Compound & Space group & Theory & Remark & Result \\
\hline
LiPuVF6 & P-31c, trigonal & hybrid DFT (HSE06) & - & calculated least direct gap 2.68 eV \\
YRu2SiC & Cmcm, orthorhombic & DFT (r2SCAN) & - & unscreened plasma energy of free electrons 3.46 eV; least unscreened plasma energy over polarisations 2.90 eV; lowest plasmon 18.84 eV; sunlight absorbed by an opaque piece 47 %; daylight through a 10 nm film 25 %; width of hyperbolic range 0.00 eV \\
TiWGe & Pnma, orthorhombic & DFT (r2SCAN) & - & states at the Fermi level 0.43 per eV per atom \\
Ca2Ni3CuGa4 & P-4m2, tetragonal & DFT (r2SCAN) & - & reflectance (450 nm) 56 %; reflectance (550 nm) 63 %; reflectance (633 nm) 62 %; reflectance (650 nm) 62 % \\
La3NiGa3 & C2/m, monoclinic & DFT (r2SCAN) & elastically unstable & elastic constant (C11) 62.3 GPa; elastic constant (C12) 37.6 GPa; elastic constant (C13) 45.4 GPa; elastic constant (C22) 83.3 GPa; elastic constant (C23) 50.4 GPa; elastic constant (C33) 74.9 GPa \\
Sc2CoPt9 & P4/mmm, tetragonal & DFT (r2SCAN) & - & volume 15 Å³/atom \\
IrIn4S2 & C2/m, monoclinic & r2SCAN+rVV10 & - & interband ε2 (3 eV) 11; interband ε2 (5 eV) 9.8 \\
BaSc2(P2O7)2 & P-1, triclinic & DFT (r2SCAN) & - & electrons per atom (filled shells, Ba 5p) 6.0; band centre from the valence band top (filled shells, Ba 5p) -10.56 eV; electrons per atom (filled shells, Sc 3d) 1.1; band centre from the valence band top (filled shells, Sc 3d) -3.24 eV; electrons per atom (filled shells, P 3p) 1.1; band centre from the valence band top (filled shells, P 3p) -5.01 eV \\
Sr2CaNpO6 & P21/c, monoclinic & hybrid DFT (HSE06) & - & calculated band gap 4.2 eV \\
C3H8NO5P & P21/c & r2SCAN+rVV10 & - & electron density of states mass 11 m_e; effective density of conduction states at 300 K 9.8e+20 per cm³; distance to the next conduction band 0.00 eV; hole mass 15 m_e; hole density of states mass 11 m_e; effective density of valence states at 300 K 9.1e+20 per cm³ \\
Ca3AgAu & Pm, monoclinic & DFT (r2SCAN) & - & plasma frequency 2.56 eV; rms Fermi velocity 3.59 ×10⁵ m/s; resistivity times mean free path 29.1 ×10⁻¹⁶ Ω m²; lowest plasma frequency 2.43 eV; highest plasma frequency 2.76 eV; resistivity times mean free path along best axis 25.5 ×10⁻¹⁶ Ω m² \\
Fr2LiCeCl6 & Fm-3m, cubic & r2SCAN+U & - & volume 31 Å³/atom \\